formula; case; method; remark; result
CCCHCCHCC* on Ru(10-15); -; rev-vdW-DF2; -; "net QTAIM charge on the adsorbate -1.66 e; adsorption-induced work function shift Δφ for a surface area of 1.35 nm² per adsorbate -0.23 eV; largest harmonic frequency of the adsorbed species 3044 cm^-1"
CH3C(CH2)CH2 adsorbed on the Al/Ni-terminated NiAl(110) surface; -; rev-vdW-DF2; -; "net QTAIM charge on the adsorbate -0.71 e; adsorption-induced work function shift Δφ for a surface area of 0.94 nm² per adsorbate -0.66 eV; largest harmonic frequency of the adsorbed species 3082 cm^-1"
CH2CH(O)CHCH* on Ir(111); -; rev-vdW-DF2; -; "net QTAIM charge on the adsorbate -0.68 e; adsorption-induced work function shift Δφ for a surface area of 1.03 nm² per adsorbate -0.66 eV; largest harmonic frequency of the adsorbed species 2995 cm^-1"
BCl3 adsorbed on bare α-quartz SiO2(0001), closed by siloxane bridges; coverage 0.70 per nm², intact; r2SCAN+rVV10; -; "net atoms-in-molecules (Bader) charge on the adsorbate 0.01 e; vacuum level shift upon adsorption 0.02 eV"
CH3C(O)CHC(CH2)O adsorbed on Mo(111); -; rev-vdW-DF2; -; "net QTAIM charge on the adsorbate -1.63 e; adsorption-induced work function shift Δφ for a surface area of 1.2 nm² per adsorbate -0.40 eV; largest harmonic frequency of the adsorbed species 3086 cm^-1"
CH adsorbed on Rh(211) precovered with 16.9 O per nm²; 1.07 nm² cell; rev-vdW-DF2; "the surface itself rearranges; an adsorbed state may be short-lived; the layer has a lower arrangement that the search missed; may include a further rebuilding of the surface; the layer is metastable"; "net QTAIM charge on the adsorbate -0.16 e; ΔΦ_ads -0.31 eV; largest harmonic frequency of the adsorbed species 2970 cm^-1"
surface-bound PO on silicon-terminated NbSi2(10-12); -; rev-vdW-DF2; some starts fell apart, so it may be short-lived; "net QTAIM charge on the adsorbate -1.47 e; adsorption-induced work function shift Δφ for a surface area of 1.53 nm² per adsorbate 0.00 eV; largest harmonic frequency of the adsorbed species 503 cm^-1"
SiHMe3 adsorbed on β-Si3N4(0001) with 6.0 NH2 and 6.0 NH per nm²; adsorbed without dissociation, 0.67/nm²; r2SCAN+rVV10; -; "net atoms-in-molecules (Bader) charge on the adsorbate -0.01 e; vacuum level shift upon adsorption 0.24 eV"
SiH2(NHtBu)2 adsorbed on fluorinated monoclinic HfO2(-111), with 18.3 F per nm²; coverage 0.76 per nm², intact; r2SCAN+rVV10; "the surface is metastable, as it has a lower form; a bond of the surface opens"; "net atoms-in-molecules (Bader) charge on the adsorbate 0.19 e; vacuum level shift upon adsorption -0.70 eV"
HfI4 on OH-terminated 4H-SiC(0001), all top-layer Si dangling bonds capped by OH; adsorbed without dissociation, 1.02/nm²; r2SCAN+rVV10; an idealized termination; "net atoms-in-molecules (Bader) charge on the adsorbate 0.11 e; vacuum level shift upon adsorption 1.86 eV"
CH3NC(CH3)NCH* on Co(0001); -; rev-vdW-DF2; -; "net QTAIM charge on the adsorbate -0.66 e; adsorption-induced work function shift Δφ for a surface area of 0.85 nm² per adsorbate -1.61 eV; largest harmonic frequency of the adsorbed species 3063 cm^-1"
SiH2 adsorbed on Si(100)-(2×1), with one OH and one H on each dimer, and every OH on the same side of the row; coverage 0.85 per nm², intact; r2SCAN+rVV10; at best metastable, as a reacted form is lower in r2SCAN+rVV10; "net atoms-in-molecules (Bader) charge on the adsorbate 0.16 e; vacuum level shift upon adsorption 0.51 eV"